DFT results

Task: estimate the r²SCAN+U result for NiAgO₂ in No. 12.
Answer: formation energy from the elements -0.8 eV atom⁻¹

Q: What does DFT (PBEsol) give for V2P in Pmmn?
A: The formation energy from the elements is -0.8 eV atom⁻¹.

Q: What does r2SCAN meta-GGA give for Os₂Mg₂Li₄O₉ in No. 12?
A: The formation energy from the elements is -2.0 eV atom⁻¹.

Q: What does DFT (PBE) give for LuCs₃Cl₆ in No. 14?
A: The formation energy from the elements is -2.2 eV atom⁻¹.

Q: What does r²SCAN+rVV10 give for BiNaTeSe in No. 156 (nonmagnetic calculation)?
A: The formation energy from the elements is -0.7 eV atom⁻¹.

Task: estimate the DFT (PBE) result for Be₅CN₂ in No. 119.
Answer: formation energy from the elements -0.6 eV atom⁻¹

Q: What does r²SCAN+rVV10 give for UAsSe in No. 129?
A: The formation energy from the elements is -1.3 eV atom⁻¹.

Task: estimate the r²SCAN+U result for NiFeO(PO4) in C2/c.
Answer: formation energy from the elements -2.0 eV atom⁻¹

Task: estimate the DFT (PBE) result for PdPbF₄ in No. 140.
Answer: formation energy from the elements -1.8 eV atom⁻¹

Q: What does r2SCAN meta-GGA give for Pt₂Mg₃Sc₂Li in No. 115?
A: The formation energy from the elements is -0.7 eV atom⁻¹.

Q: What does r2SCAN meta-GGA give for NiHf₆Sb₂ in No. 189?
A: The formation energy from the elements is -0.6 eV atom⁻¹.

Task: estimate the r2SCAN meta-GGA result for Au₂LiNaGe₂ in No. 44.
Answer: formation energy from the elements -0.3 eV atom⁻¹

Task: estimate the r²SCAN+rVV10 result for Na5Cu2Cl8 in Immm.
Answer: formation energy from the elements -1.6 eV atom⁻¹

Q: What does r²SCAN+rVV10 give for NiCs₂I₆ in No. 225?
A: The formation energy from the elements is -0.9 eV atom⁻¹.

Q: What does r2SCAN meta-GGA give for sellaite (MgF₂)?
A: The formation energy from the elements is -3.8 eV atom⁻¹.
In experiments on it, the formation enthalpy is -1124.2 kJ/mol (sellaite, 298.15 K).

Q: What does HSEsol give for InSc₂NaSe₄ in No. 12?
A: The formation energy from the elements is -1.6 eV atom⁻¹.

Task: estimate the r2SCAN meta-GGA result for Ni₄ZrSb in No. 216.
Answer: formation energy from the elements -0.3 eV atom⁻¹

Task: estimate the DFT (PBE) result for NbKF₆ in No. 148.
Answer: formation energy from the elements -3.2 eV atom⁻¹

Task: estimate the DFT (PBE) result for SrCsBrCl₂ in No. 62.
Answer: formation energy from the elements -2.2 eV atom⁻¹

Q: What does r2SCAN meta-GGA give for MoIr₂O₆ in No. 149?
A: The formation energy from the elements is -1.3 eV atom⁻¹.

Q: What does r2SCAN meta-GGA give for IrTi₂Si in No. 225?
A: The formation energy from the elements is -0.5 eV atom⁻¹.

Q: What does r²SCAN+U give for V₂Li₃O₅ in No. 2?
A: The formation energy from the elements is -2.5 eV atom⁻¹.

Task: estimate the r2SCAN meta-GGA result for CuAgGdI₅ in No. 2.
Answer: formation energy from the elements -0.9 eV atom⁻¹

Task: estimate the HSEsol result for AuKTe₂ in No. 12.
Answer: formation energy from the elements -0.5 eV atom⁻¹

Q: What does r2SCAN meta-GGA give for NiCo₂CaB₂ in No. 65 (nonmagnetic calculation)?
A: The formation energy from the elements is -0.3 eV atom⁻¹.

Task: estimate the r2SCAN meta-GGA result for Ca₂SiO₄ in No. 164.
Answer: formation energy from the elements -3.2 eV atom⁻¹
As measured, Ca2SiO4 (β, P21/c) has a formation enthalpy of -3.416 eV/atom (298 K).

Task: estimate the r²SCAN+U result for NiPmO₃ in No. 62.
Answer: formation energy from the elements -2.5 eV atom⁻¹

Q: What does r²SCAN+U give for Fe₂CuLi₇O₁₀ in No. 2?
A: The formation energy from the elements is -1.7 eV atom⁻¹.

Task: estimate the r²SCAN+rVV10 result for KIr2As2 in I4/mmm.
Answer: formation energy from the elements -0.5 eV atom⁻¹

Task: estimate the r²SCAN+rVV10 result for Pt₃GeBi₅ in No. 157.
Answer: formation energy from the elements -0.2 eV atom⁻¹

Q: What does r²SCAN+D4 give for BiCl₃ in No. 148?
A: The formation energy from the elements is -1.2 eV atom⁻¹.
When BiCl3 (phase not stated) is measured, the formation enthalpy is -0.9823 eV/atom (298 K).

Q: What does PBE0 give for TlLuC₂O₆ in No. 148?
A: The formation energy from the elements is -2.0 eV atom⁻¹.